First-principles data

Calculations on a freestanding (010)-oriented HfO2 thin film 5 cation layers thick, cut from the ferroelectric orthorhombic Pca2_1 phase (bulk polarization along c, pristine surfaces) with r2SCAN+rVV10 (remark: this method missed its lab check; it may have no barrier to the lower form; only metastable) yield a Δd_1,2/d_bulk (cation layers counted from the higher-vacuum-level face) of -3.2 %, a Δd_2,3/d_bulk (cation layers counted from the higher-vacuum-level face) of 0.1 %, a Δd_3,4/d_bulk (cation layers counted from the higher-vacuum-level face) of 7.8 % and a Δd_4,5/d_bulk (cation layers counted from the higher-vacuum-level face) of -2.0 %.

Calculations on an N atom (in C2H6N; bonded to 2 C, and to Si of the surface) of reacted ZrCp(NMe2)3 (split into C9H17N2Zr (on O) and C2H6N (on Si)) on SiO2 (amorphous, dried, strained and exposed Si, free OH: 1.4/nm²) (at a coverage of 0.69/nm²) with r2SCAN+rVV10 (remark: one small patch, and a learned potential made the glass; the surface is metastable, as it has a lower form; other products may be lower) yield a minimum N–C bond length of 1.45 Å, a longest N–C bond length of 1.46 Å, a r(N_ads–Si_surf) of 1.69 Å and a height relative to the topmost heavy atom of the surface before adsorption of 0.1 Å.

Calculations on wurtzite GaN with Er on 4.17% of the cation sites (stress-free, one quasi-random Ga46Er2N48 cell, lowest unconstrained path found for polarization reversal in 48 formula units) with HSE06 on r2SCAN+rVV10 geometries (remark: not checked against measurements) yield a polarisation switching barrier of 102.6 meV per formula unit.

Calculations on the reaction Rh(EtCp)(cod)(g) + 30 H2O(g) → Rh(s) + 15 CO2(g) + 81/2 H2(g) (cod: 1,5-cyclooctadiene) with RPBE//rev-vdW-DF2 (remark: this method missed its lab check, putting depositions too far uphill) yield an electronic contribution to the reaction energy of 12.93 eV, a reaction free energy at 200 °C with each gas at 1 bar of -7.04 eV, a reaction free energy at 300 °C with each gas at 1 bar of -9.70 eV and a reaction free energy at 400 °C with each gas at 1 bar of -12.47 eV.

Calculations on the reaction Ru(CH3C(CH)CHC(CH2)CH3)(dmpd)* → Ru(dmpd)* + CH3C(CH)CHC(CH2)CH3* on Ru(10-15) (dmpd: 2,4-dimethylpentadienyl) with harmonic transition-state theory on RPBE//rev-vdW-DF2 (remark: the barrier may be far too high, as the path may not begin at the reactant's lowest pose) yield a log10 kf(200 °C) in s⁻¹ of 5.1, a log10 kf(300 °C) in s⁻¹ of 6.6, a log10 kf(400 °C) in s⁻¹ of 7.7 and a log10(k_rev/s⁻¹) at 300 °C, per site at unit coverages of 0.5.

Calculations on HBr attack on a GaCl2(H2O)-SbH2 cluster representing GaSb with Ga–Sb bond rupture in aqueous medium (3 additional explicit water molecules, 1 M preassociated etchant, incoming ligand binds to the metal first) with ωB97M-V/C-PCM//B3LYP-D4 (remark: this method missed its lab check; includes the metal's uptake of water; the metal may hold too few waters) yield a Gibbs energy at 25 °C of transition state 1 (Ga–Br formation with Ga–O scission) with respect to the infinitely separated reactants of 29.5 kJ mol⁻¹, a ΔG for forming the first intermediate, with the bond unbroken and a new non-water ligand on the metal, from the separate reactants at 25 °C of -2.0 kJ mol⁻¹, a relative Gibbs energy of TS2 (hydrogen transfer, 25 °C, separated reactants as zero) of 76.0 kJ mol⁻¹, a relative Gibbs energy ΔG of INT2 (bond uncleaved, incoming non-water group bound to the metal, 25 °C, separated reactants as zero) of 61.9 kJ mol⁻¹, a ΔG(TS3, Ga–Sb cleavage) vs. separated reactants at 25 °C of 54.1 kJ mol⁻¹ and a Gibbs free energy of the product complex relative to the separated reactants at 25 °C of -14.1 kJ mol⁻¹.

With r2SCAN, we obtain for the Σ13 (320)[001] symmetric tilt grain boundary in rock-salt HfN (remark: not checked against measurements) a work of decohesion to relaxed, pristine free surfaces of 3.03 J m⁻² and a work of separation of the perfect crystal along the grain boundary planes of 4.94 J m⁻².

Calculations on the band of the rock of SiH3 bonded to C (mixed with the motion of the slab's own bonds; the lower in wavenumber of 2 such; one mode per cell) at the reacting site after the step SiH4(g) → SiH3* + H* (at two bonded surface atoms (bare Si and bare C)) on otherwise H-covered 4H-SiC(11-20) (1.1 nm² cell) with rev-vdW-DF2 (remark: the product may have lower forms; less sure, as it couples to atoms that were held) yield a harmonic vibrational frequency of 582 cm-1.